In₂Ga₃P₃Se₃ (space group Pmm2) | AM05 | hole mass (harmonic mean over directions) 0.393 m_e
K2HgSiS4 (space group I-42m) | PBEsol | hole mass (harmonic mean over directions) 1.493 m_e
Bi₆WO₁₂ (space group R-3) | HLE17 | hole mass (harmonic mean over directions) 1.214 m_e
Sc2Se3 (space group Pnma) | SCAN | hole mass (harmonic mean over directions) 0.545 m_e
Ga5As4Sb (space group Imm2) | r2SCAN+D3(BJ) | hole mass (harmonic mean over directions) 0.116 m_e
BaScAgS₂Se (space group Cmcm) | r2SCAN | hole mass (harmonic mean over directions) 0.586 m_e
SrCaNBr (space group R-3m) | AM05 (remark: doubtful) | hole mass (harmonic mean over directions) 2.335 m_e
SrLa₂ZnO₅ (space group I4/mcm) | PBEsol | hole mass (harmonic mean over directions) 1.002 m_e | shear modulus (Hill average) 49.01 GPa | Young's modulus (Hill average) 128.5 GPa | elastic constant C11 185.8 GPa | elastic constant C12 79.40 GPa | elastic constant C13 74.24 GPa
InGeCrF₆ (space group P3) | TM | hole mass (harmonic mean over directions) 3.918 m_e | largest spin moment on one atom 2.807 μB
NaIrSe2 (space group R3m) | r2SCAN | hole mass (harmonic mean over directions) 1.032 m_e
K₂PbCl₆ (space group P-3m1) | r2SCAN (remark: doubtful) | hole mass (harmonic mean over directions) 1.631 m_e
FrAgCu₂Te₂ (space group C2/m) | PBEsol | hole mass (harmonic mean over directions) 0.442 m_e | shear modulus (Hill average) 7.43 GPa | Young's modulus (Hill average) 19.31 GPa | highest zone-centre vibration of the computed cell 286.3 cm⁻¹ | Poisson's ratio (Hill average) 0.300 | longitudinal speed of sound in a polycrystal 2.155 km/s
cubic perovskite CsHgF3 (space group Pm-3m), -1.2% biaxial strain in the (111) plane | GLLB-SC (remark: doubtful) | hole mass (harmonic mean over directions) 0.787 m_e
CaMg2S3 (space group Immm) | r2SCAN | hole mass (harmonic mean over directions) 0.568 m_e
CsSr₂O₆I (space group R-3) | r2SCAN (remark: doubtful) | hole mass (harmonic mean over directions) 3.532 m_e
AgZn₂AlS₃O (space group Cm) | r2SCAN+D4 (remark: doubtful) | hole mass (harmonic mean over directions) 0.978 m_e
Sc₂GeSe₄ (space group Fd-3m) | r2SCAN | hole mass (harmonic mean over directions) 0.392 m_e
YAlCO (space group R-3m) | SOGGA11 | hole mass (harmonic mean over directions) 0.436 m_e
Cd₂HgZnTe₄ (space group Pmm2) | N12 | hole mass (harmonic mean over directions) 0.089 m_e | shear modulus (Hill average) 16.39 GPa | Young's modulus (Hill average) 43.26 GPa | Poisson's ratio (Hill average) 0.320 | longitudinal speed of sound in a polycrystal 3.138 km/s
Rb₂PdF₂Br₂ (space group Pmm2) | TM (remark: doubtful) | hole mass (harmonic mean over directions) 2.756 m_e
LiSrBi (space group P4/nmm) | SOGGA | hole mass (harmonic mean over directions) 0.142 m_e
GaAl4As3Sb2 (space group R3m) | LDA | hole mass (harmonic mean over directions) 0.172 m_e
Al4InP4Sb (space group I-4) | r2SCAN | hole mass (harmonic mean over directions) 0.320 m_e | highest zone-centre vibration of the computed cell 428.9 cm⁻¹ | energy of mixing from In5P4Sb and Al5P4Sb in the I-4 structure 3.583 meV/atom
Sr₆SnS₈ (space group Fm-3m) | LDA | hole mass (harmonic mean over directions) 0.582 m_e